DFT results

r2SCAN+rVV10 with HSE06 band edges predicts that trigonal PtSe₂ (0001)/monoclinic Nb₂O₅ (100), coincidence cell 2 (remark: this method failed a lab check: a barrier's change between two metals on one substrate) has an n-type SBH of 0.447 eV and a p-type SBH of 3.66 eV.
r2SCAN+rVV10 gives cubic KCl (100) on a tetragonal AgGaTe₂ (110) substrate, coincidence cell 2 an interface separation energy of 0.183 J/m^2, a closest atomic contact across the interface of 2.34 Å and an interface dipole of -0.962 eV.